Relaxed structures from a DFT study of Ge on Sb's site at the Ga core of the 30° Shockley partial in GaSb (F-43m)

They can include metastable forms and reference structures, such as a clean host or a free molecule. Learned potentials proposed many of the starting structures, and made any amorphous part.

The defect in the perfect supercell (Ga288GeSb287, charge -1), relaxed in r2SCAN:
576
Lattice="22.5373 -21.2484 0 22.5373 21.2484 0 0 0 17.3492" pbc="T T T"
Sb 22.536 -18.593 0
Ga 25.04 -17.705 -0.001
Sb 17.529 -15.051 0
Sb 25.044 -15.05 0
Ga 20.033 -14.165 0
Sb 12.521 -11.509 0
Sb 20.035 -11.509 0
Sb 27.554 -11.507 -0.001
Ga 15.025 -10.623 0
Ga 22.54 -10.624 0
Sb 15.025 -7.967 0
Sb 22.542 -7.968 0
Ga 10.016 -7.081 0
Ga 17.531 -7.082 0
Ga 25.05 -7.087 -0.001
Sb 10.016 -4.425 0
Sb 17.531 -4.425 0
Sb 25.049 -4.429 -0.001
Ga 5.005 -3.54 0
Ga 12.52 -3.538 0
Ga 20.037 -3.541 0
Sb 5.007 -0.883 0
Sb 12.521 -0.882 0
Sb 20.035 -0.885 0
Sb 27.551 -0.892 -0.001
Sb 35.057 -0.895 -0.001
Sb 42.566 -0.888 -0.001
Ga 7.511 0.005 -0.001
Ga 15.025 0.005 0
Ga 22.541 -0.001 -0.001
Sb 7.514 2.66 -0.001
Sb 15.024 2.661 -0.001
Sb 22.539 2.655 0
Sb 30.052 2.651 0
Sb 37.561 2.652 0
Ga 17.529 3.547 -0.001
Ga 25.044 3.539 0
Ga 32.555 3.538 0
Ga 40.064 3.54 -0.001
Ga 10.017 3.553 -0.001
Sb 25.042 6.196 0
Sb 32.554 6.196 0
Ga 20.031 7.085 0
Ga 27.546 7.081 0
Ga 35.058 7.082 0
Sb 27.545 9.738 0
Ga 15.007 10.636 0.004
Ga 22.532 10.624 -0.001
Ga 30.049 10.624 0
Sb 22.533 13.28 -0.001
Sb 30.049 13.281 0
Ga 25.036 14.165 0
Sb 25.039 16.822 0
Ga 20.023 17.703 -0.001
Ga 22.532 21.248 -0.001
Sb 33.793 -7.96 2.127
Ga 28.823 -7.092 2.148
Ga 31.319 -3.563 2.148
Ga 21.283 -17.707 2.168
Sb 21.286 -15.051 2.168
Sb 28.801 -15.047 2.167
Ga 16.276 -14.165 2.168
Ga 23.791 -14.164 2.168
Sb 16.277 -11.509 2.169
Sb 23.793 -11.508 2.169
Sb 31.309 -11.5 2.159
Ga 11.268 -10.623 2.169
Ga 18.782 -10.623 2.169
Ga 26.3 -10.624 2.165
Sb 11.268 -7.967 2.169
Sb 18.784 -7.967 2.169
Sb 26.31 -7.968 2.164
Ga 13.773 -7.08 2.169
Ga 21.29 -7.083 2.169
Ga 36.302 -7.1 2.156
Sb 6.259 -4.426 2.168
Sb 13.773 -4.424 2.169
Sb 21.289 -4.427 2.168
Sb 28.807 -4.434 2.166
Sb 36.303 -4.437 2.159
Ga 8.763 -3.538 2.168
Ga 16.278 -3.539 2.169
Ga 23.796 -3.545 2.167
Ga 38.804 -3.549 2.165
Sb 1.25 -0.885 2.168
Sb 8.764 -0.882 2.168
Sb 16.278 -0.883 2.168
Sb 23.793 -0.888 2.168
Sb 31.307 -0.901 2.164
Sb 38.811 -0.891 2.167
Ga 3.754 0.002 2.168
Ga 11.268 0.006 2.168
Ga 18.783 0.002 2.168
Ga 26.299 -0.005 2.167
Ga 33.807 -0.007 2.165
Ga 41.313 -0.003 2.168
Sb 3.756 2.658 2.168
Sb 11.268 2.661 2.167
Sb 18.781 2.658 2.168
Sb 26.296 2.653 2.168
Sb 33.806 2.651 2.168
Sb 41.317 2.654 2.168
Ga 6.261 3.547 2.168
Ga 21.286 3.542 2.168
Ga 28.801 3.538 2.168
Ga 36.309 3.539 2.168
Ga 13.771 3.553 2.166
Sb 13.768 6.209 2.161
Sb 21.285 6.198 2.168
Sb 28.798 6.195 2.169
Sb 36.31 6.196 2.168
Ga 8.768 7.095 2.165
Ga 16.274 7.088 2.168
Ga 23.789 7.082 2.168
Ga 31.302 7.082 2.169
Sb 16.272 9.742 2.164
Sb 23.787 9.739 2.168
Sb 31.301 9.739 2.169
Ga 11.282 10.637 2.157
Ga 18.775 10.625 2.168
Ga 26.291 10.624 2.168
Sb 18.768 13.281 2.161
Sb 26.291 13.28 2.168
Ga 21.273 14.164 2.166
Ga 28.795 14.166 2.168
Sb 21.28 16.82 2.167
Ga 23.784 17.706 2.168
Sb 22.536 -18.592 4.337
Ga 25.041 -17.705 4.337
Sb 17.529 -15.051 4.337
Sb 25.043 -15.05 4.337
Ga 20.033 -14.165 4.337
Ga 27.548 -14.163 4.336
Sb 12.521 -11.509 4.337
Sb 20.035 -11.509 4.338
Sb 27.551 -11.508 4.336
Ga 15.025 -10.623 4.337
Ga 22.541 -10.624 4.337
Ga 30.059 -10.624 4.33
Sb 15.026 -7.966 4.338
Sb 22.545 -7.968 4.336
Sb 30.057 -7.968 4.333
Ga 10.015 -7.081 4.337
Ga 17.531 -7.082 4.338
Ga 25.054 -7.086 4.332
Ga 32.568 -7.093 4.317
Sb 10.016 -4.425 4.337
Sb 17.531 -4.425 4.338
Sb 25.048 -4.43 4.336
Sb 32.556 -4.435 4.333
Sb 40.061 -4.429 4.335
Ga 35.06 -3.551 4.331
Ga 5.005 -3.54 4.337
Ga 12.52 -3.538 4.337
Ga 20.037 -3.541 4.337
Ga 27.556 -3.549 4.333
Sb 5.007 -0.884 4.337
Sb 12.52 -0.882 4.337
Sb 20.036 -0.885 4.337
Sb 27.551 -0.891 4.337
Sb 35.058 -0.892 4.336
Sb 42.568 -0.887 4.337
Ga -0.004 -0.001 4.337
Ga 7.511 0.004 4.337
Ga 15.025 0.006 4.336
Ga 22.542 -0.002 4.337
Ga 30.057 -0.01 4.332
Ga 37.56 -0.004 4.336
Sb 30.053 2.648 4.336
Sb 7.513 2.659 4.337
Sb 15.024 2.662 4.335
Sb 22.539 2.655 4.337
Sb 37.561 2.654 4.337
Ga 10.017 3.548 4.336
Ga 17.529 3.544 4.337
Ga 25.044 3.539 4.337
Ga 32.555 3.538 4.337
Ga 40.065 3.54 4.337
Sb 10.017 6.203 4.335
Sb 17.528 6.199 4.336
Sb 25.042 6.196 4.337
Sb 32.554 6.195 4.338
Ga 12.522 7.09 4.335
Ga 20.032 7.084 4.337
Ga 27.546 7.081 4.338
Ga 35.058 7.082 4.337
Sb 12.518 9.743 4.333
Sb 20.031 9.74 4.336
Sb 27.545 9.738 4.337
Ga 15.023 10.625 4.336
Ga 22.534 10.624 4.337
Ga 30.049 10.624 4.337
Sb 15.019 13.281 4.333
Sb 22.531 13.28 4.335
Sb 30.048 13.281 4.337
Ga 17.523 14.162 4.335
Ga 25.036 14.165 4.336
Sb 25.038 16.822 4.337
Ga 20.027 17.704 4.336
Ga 21.284 -17.707 6.506
Sb 21.286 -15.051 6.506
Sb 28.799 -15.048 6.506
Ga 16.276 -14.165 6.506
Ga 23.791 -14.164 6.506
Sb 16.277 -11.509 6.506
Sb 23.793 -11.508 6.506
Sb 31.304 -11.506 6.506
Ga 11.268 -10.623 6.506
Ga 18.782 -10.623 6.506
Ga 26.3 -10.624 6.506
Sb 11.268 -7.967 6.506
Sb 18.785 -7.967 6.506
Sb 26.301 -7.968 6.506
Sb 33.804 -7.967 6.506
Ga 13.772 -7.081 6.506
Ga 21.293 -7.084 6.506
Ga 28.809 -7.088 6.506
Ga 36.309 -7.089 6.506
Sb 6.258 -4.425 6.506
Sb 13.773 -4.424 6.506
Sb 21.29 -4.427 6.506
Sb 28.803 -4.431 6.506
Sb 36.307 -4.431 6.506
Ga 31.311 -3.551 6.505
Ga 8.762 -3.538 6.506
Ga 16.278 -3.538 6.506
Ga 23.796 -3.545 6.506
Ga 38.81 -3.547 6.506
Sb 1.25 -0.885 6.506
Sb 8.764 -0.883 6.506
Sb 16.277 -0.881 6.506
Sb 23.794 -0.888 6.506
Sb 31.304 -0.893 6.506
Sb 38.812 -0.889 6.506
Ga 3.753 0.002 6.506
Ga 11.268 0.005 6.506
Ga 18.783 0.001 6.506
Ga 26.3 -0.005 6.506
Ga 33.808 -0.007 6.506
Ga 41.315 -0.002 6.506
Sb 3.756 2.658 6.506
Sb 11.268 2.66 6.506
Sb 18.781 2.657 6.506
Sb 26.297 2.652 6.506
Sb 33.806 2.651 6.506
Sb 41.317 2.655 6.506
Ga 6.26 3.545 6.506
Ga 13.773 3.547 6.506
Ga 21.287 3.541 6.506
Ga 28.802 3.535 6.506
Ga 36.309 3.539 6.506
Sb 13.771 6.201 6.506
Sb 21.285 6.197 6.506
Sb 28.799 6.193 6.506
Sb 36.31 6.196 6.506
Ga 8.768 7.088 6.506
Ga 16.276 7.085 6.506
Ga 23.789 7.082 6.506
Ga 31.302 7.082 6.506
Sb 16.275 9.74 6.506
Sb 23.788 9.739 6.506
Sb 31.301 9.738 6.506
Ga 11.274 10.626 6.506
Ga 18.778 10.624 6.506
Ga 26.292 10.624 6.506
Sb 18.777 13.28 6.506
Sb 26.29 13.281 6.506
Ga 21.28 14.164 6.506
Ga 28.794 14.167 6.506
Sb 21.281 16.82 6.506
Ga 23.784 17.706 6.506
Sb 22.536 -18.592 8.675
Ga 25.04 -17.706 8.675
Sb 17.529 -15.051 8.675
Sb 25.043 -15.05 8.675
Ga 20.033 -14.165 8.675
Ga 27.548 -14.163 8.676
Sb 12.521 -11.509 8.675
Sb 20.035 -11.509 8.674
Sb 27.551 -11.507 8.676
Ga 15.025 -10.623 8.675
Ga 22.541 -10.624 8.675
Ga 30.059 -10.623 8.681
Sb 15.026 -7.967 8.674
Sb 22.545 -7.968 8.676
Sb 30.057 -7.968 8.679
Ga 10.015 -7.081 8.675
Ga 17.531 -7.081 8.674
Ga 25.054 -7.087 8.679
Ga 32.568 -7.093 8.695
Sb 10.016 -4.425 8.675
Sb 17.531 -4.425 8.674
Sb 25.048 -4.43 8.675
Sb 32.555 -4.435 8.678
Sb 40.061 -4.429 8.677
Ga 35.06 -3.551 8.681
Ga 5.005 -3.54 8.675
Ga 12.52 -3.538 8.675
Ga 20.037 -3.541 8.675
Ga 27.556 -3.549 8.678
Sb 5.007 -0.884 8.675
Sb 12.52 -0.882 8.675
Sb 20.035 -0.885 8.675
Sb 27.551 -0.891 8.675
Sb 35.058 -0.892 8.676
Sb 42.567 -0.887 8.675
Ga -0.004 -0.001 8.675
Ga 7.511 0.004 8.675
Ga 15.025 0.006 8.675
Ga 22.541 -0.002 8.675
Ga 30.058 -0.011 8.679
Ga 37.56 -0.004 8.676
Sb 30.052 2.648 8.675
Sb 7.513 2.659 8.675
Sb 15.023 2.662 8.677
Sb 22.539 2.655 8.675
Sb 37.561 2.653 8.675
Ga 10.017 3.548 8.676
Ga 17.529 3.544 8.675
Ga 25.044 3.539 8.675
Ga 32.555 3.538 8.675
Ga 40.065 3.54 8.675
Sb 10.017 6.203 8.677
Sb 17.528 6.199 8.675
Sb 25.042 6.196 8.675
Sb 32.554 6.195 8.674
Ga 12.522 7.09 8.676
Ga 20.032 7.084 8.674
Ga 27.546 7.081 8.674
Ga 35.058 7.082 8.675
Sb 12.518 9.743 8.679
Sb 20.031 9.74 8.675
Sb 27.545 9.738 8.674
Ga 15.023 10.625 8.676
Ga 22.534 10.624 8.675
Ga 30.048 10.624 8.675
Sb 15.02 13.281 8.679
Sb 22.531 13.28 8.677
Sb 30.048 13.281 8.674
Ga 17.523 14.162 8.676
Ga 25.036 14.165 8.675
Sb 25.038 16.822 8.675
Ga 20.027 17.704 8.675
Ga 21.283 -17.707 10.843
Sb 21.286 -15.051 10.843
Sb 28.801 -15.047 10.845
Ga 16.276 -14.166 10.843
Ga 23.791 -14.164 10.844
Sb 16.277 -11.509 10.843
Sb 23.793 -11.508 10.844
Ga 11.268 -10.624 10.843
Ga 18.782 -10.623 10.843
Ga 26.3 -10.624 10.846
Sb 11.268 -7.967 10.843
Sb 18.784 -7.967 10.843
Sb 26.31 -7.968 10.848
Ga 13.773 -7.081 10.843
Ga 21.29 -7.083 10.843
Sb 6.259 -4.426 10.844
Sb 13.773 -4.424 10.843
Sb 21.289 -4.427 10.843
Sb 28.807 -4.434 10.846
Ga 8.763 -3.538 10.843
Ga 16.278 -3.539 10.843
Ga 23.796 -3.545 10.844
Ga 38.804 -3.549 10.847
Sb 1.25 -0.885 10.844
Sb 8.764 -0.883 10.844
Sb 16.278 -0.883 10.844
Sb 23.793 -0.888 10.843
Sb 31.307 -0.902 10.848
Sb 38.811 -0.891 10.845
Ga 3.754 0.002 10.843
Ga 11.268 0.006 10.844
Ga 18.783 0.002 10.843
Ga 26.299 -0.005 10.844
Ga 33.807 -0.007 10.846
Ga 41.313 -0.003 10.844
Sb 3.756 2.658 10.844
Sb 11.268 2.661 10.845
Sb 18.781 2.658 10.844
Sb 26.296 2.653 10.843
Sb 33.806 2.651 10.844
Sb 41.317 2.654 10.844
Ga 6.261 3.547 10.844
Ga 21.286 3.542 10.843
Ga 28.801 3.538 10.843
Ga 36.309 3.539 10.844
Ga 13.771 3.553 10.846
Sb 21.285 6.197 10.843
Sb 28.798 6.195 10.843
Sb 36.31 6.196 10.843
Ga 8.768 7.095 10.847
Ga 16.274 7.089 10.843
Ga 23.789 7.082 10.843
Ga 31.302 7.082 10.843
Sb 16.272 9.742 10.848
Sb 23.787 9.739 10.844
Sb 31.302 9.738 10.843
Ga 18.775 10.625 10.843
Ga 26.291 10.624 10.843
Sb 26.291 13.28 10.844
Ga 21.273 14.163 10.846
Ga 28.795 14.166 10.843
Sb 21.28 16.82 10.845
Ga 23.784 17.706 10.844
Sb 31.309 -11.5 10.852
Sb 33.794 -7.96 10.885
Ga 28.823 -7.092 10.863
Ga 36.302 -7.099 10.855
Sb 36.304 -4.437 10.852
Ga 31.319 -3.564 10.864
Sb 13.768 6.209 10.85
Ga 11.282 10.636 10.855
Sb 18.768 13.281 10.851
Sb 22.536 -18.593 13.012
Ga 25.04 -17.705 13.012
Sb 17.529 -15.052 13.012
Sb 25.044 -15.05 13.012
Ga 20.033 -14.165 13.012
Ga 27.548 -14.16 13.014
Sb 12.521 -11.509 13.012
Sb 20.035 -11.509 13.012
Sb 27.554 -11.507 13.013
Ga 15.025 -10.623 13.012
Ga 22.54 -10.624 13.012
Ga 30.058 -10.613 13.027
Sb 15.025 -7.967 13.012
Sb 22.542 -7.968 13.012
Sb 30.098 -7.961 13.023
Ga 10.015 -7.081 13.012
Ga 17.531 -7.082 13.012
Ga 25.05 -7.087 13.013
Sb 32.562 -4.475 13.023
Sb 10.016 -4.425 13.012
Sb 17.531 -4.425 13.012
Sb 25.049 -4.429 13.012
Sb 40.058 -4.432 13.015
Ga 27.558 -3.55 13.016
Ga 35.05 -3.554 13.027
Ga 5.005 -3.539 13.012
Ga 12.52 -3.538 13.012
Ga 20.036 -3.541 13.012
Sb 5.007 -0.883 13.012
Sb 12.52 -0.882 13.012
Sb 20.035 -0.885 13.012
Sb 27.551 -0.892 13.012
Sb 35.057 -0.895 13.013
Sb 42.567 -0.888 13.013
Ga 7.511 0.005 13.012
Ga 15.025 0.005 13.012
Ga 22.541 -0.001 13.012
Ga 30.056 -0.007 13.013
Ga 37.558 -0.005 13.014
Sb 7.513 2.66 13.013
Sb 15.024 2.661 13.013
Sb 22.539 2.655 13.012
Sb 30.052 2.651 13.011
Sb 37.561 2.652 13.012
Ga 17.528 3.547 13.012
Ga 25.044 3.539 13.012
Ga 32.555 3.538 13.012
Ga 40.064 3.54 13.012
Ga 10.017 3.553 13.013
Sb 10.019 6.206 13.015
Sb 17.526 6.201 13.013
Sb 25.042 6.196 13.012
Sb 32.554 6.196 13.012
Ga 12.517 7.114 13.018
Ga 20.031 7.085 13.011
Ga 27.546 7.081 13.012
Ga 35.058 7.082 13.012
Sb 20.029 9.741 13.013
Sb 27.545 9.738 13.012
Sb 12.502 9.766 13.045
Ga 15.007 10.636 13.008
Ga 22.532 10.624 13.012
Ga 30.049 10.624 13.012
Sb 14.992 13.288 13.044
Sb 22.532 13.28 13.012
Sb 30.049 13.281 13.012
Ga 17.497 14.159 13.018
Ga 25.036 14.165 13.012
Sb 25.039 16.822 13.012
Ga 20.023 17.703 13.013
Ga 22.532 21.248 13.012
Ga 32.65 -7.151 13.172
Ga 21.281 -17.708 15.18
Sb 21.285 -15.052 15.18
Sb 28.807 -15.04 15.181
Ga 16.277 -14.165 15.18
Ga 23.79 -14.165 15.181
Sb 16.277 -11.509 15.18
Sb 23.792 -11.509 15.181
Sb 31.341 -11.483 15.18
Ga 11.268 -10.624 15.18
Ga 18.782 -10.623 15.18
Ga 26.298 -10.624 15.18
Ga 33.807 -10.429 15.18
Sb 11.268 -7.967 15.18
Sb 18.784 -7.967 15.18
Sb 26.303 -7.969 15.18
Ge 33.809 -7.971 15.181
Ga 36.126 -7.15 15.18
Ga 13.773 -7.081 15.181
Ga 21.29 -7.083 15.18
Ga 28.817 -7.1 15.18
Sb 36.296 -4.474 15.18
Sb 6.259 -4.425 15.18
Sb 13.773 -4.425 15.18
Sb 21.289 -4.427 15.18
Sb 28.812 -4.438 15.18
Ga 31.324 -3.555 15.181
Ga 38.786 -3.561 15.18
Ga 8.763 -3.538 15.18
Ga 16.278 -3.539 15.18
Ga 23.796 -3.545 15.18
Sb 1.25 -0.885 15.18
Sb 8.764 -0.882 15.18
Sb 16.278 -0.883 15.18
Sb 23.793 -0.888 15.18
Sb 31.305 -0.896 15.18
Sb 38.807 -0.899 15.18
Ga 3.754 0.004 15.18
Ga 11.268 0.007 15.181
Ga 18.783 0.002 15.18
Ga 26.299 -0.004 15.18
Ga 33.807 -0.005 15.181
Ga 41.308 -0.007 15.18
Sb 3.758 2.66 15.181
Sb 11.269 2.661 15.18
Sb 18.781 2.658 15.18
Sb 26.296 2.653 15.18
Sb 33.806 2.652 15.18
Sb 41.315 2.651 15.18
Ga 21.286 3.542 15.18
Ga 28.801 3.538 15.18
Ga 36.309 3.539 15.181
Ga 6.263 3.552 15.18
Ga 13.772 3.553 15.18
Sb 13.769 6.207 15.18
Sb 21.284 6.198 15.18
Sb 28.798 6.195 15.18
Sb 36.31 6.196 15.18
Ga 8.773 7.114 15.18
Ga 16.272 7.095 15.18
Ga 23.789 7.082 15.18
Ga 31.302 7.082 15.18
Sb 16.265 9.748 15.181
Sb 23.787 9.739 15.18
Sb 31.302 9.738 15.18
Ga 18.769 10.625 15.18
Ga 26.291 10.624 15.181
Sb 18.771 13.281 15.18
Sb 26.291 13.28 15.18
Ga 21.275 14.163 15.18
Ga 28.795 14.167 15.18
Sb 21.28 16.82 15.18
Ga 23.784 17.707 15.181
Ga 32.65 -7.152 17.188
Ga 27.548 -14.16 17.347
Ga 30.058 -10.613 17.333
Sb 30.098 -7.961 17.338
Sb 32.562 -4.476 17.338
Sb 40.058 -4.432 17.345
Ga 27.558 -3.55 17.344
Ga 35.049 -3.554 17.333
Ga 30.056 -0.007 17.347
Ga 37.558 -0.005 17.347
Sb 10.019 6.206 17.346
Sb 17.526 6.201 17.347
Ga 12.517 7.114 17.343
Sb 20.029 9.74 17.347
Sb 12.501 9.766 17.316
Sb 14.992 13.288 17.316
Ga 17.498 14.159 17.342
